| formula | space group | system | theory | remark | result | measured |
|---|---|---|---|---|---|---|
| La2Be2GeO7 | P-421m | - | r2SCAN | - | E_f -3.10 eV atom⁻¹ | - |
| dicobalt germanide | Pnma | - | r2SCAN+DMFT at 600 K with a fixed double counting | with mostly assumed scattering | κ_el (DMFT, PM phase, T = 600 K) 15.3 W m⁻¹ K⁻¹ | - |
| Fe7PtN2 | P4/mmm | - | r2SCAN | - | net magnetization 1.96 μB per atom | - |
| monoclinic Cu2SiS3 | Cc | - | r2SCAN+rVV10 | - | volumetric mass density 4.04 g/cm3; energy above the convex hull of competing phases 3 meV atom⁻¹; crystal binding energy relative to isolated atoms 4.27 eV atom⁻¹ | density 3.63 g/cm³ (low-temperature) |
| BiSbSeBr | R-3m | - | r2SCAN | - | volumetric mass density 5.99 g/cm3; energy above the convex hull of competing phases 9 meV atom⁻¹; crystal binding energy relative to isolated atoms 2.64 eV atom⁻¹ | - |
| trigonal chromium(III) sulfide | - | (10-13)-oriented surface | r2SCAN | may be polar | surface formation energy 1.02 J m⁻² | - |
| ZnAlAsS | Pca21 | start: r²SCAN | GW (G0W0@r2SCAN) | - | calculated band gap 3.34 eV | - |
| CsK(ClO4)2 | R-3m | - | r2SCANh | without LO-TO splitting | maximum zone-center phonon frequency (no LO-TO splitting) 1170 cm-1 | - |